Sr2ZrTiO6 (Pmm2) | DFT (PBE) | formation energy: -3.21 eV/atom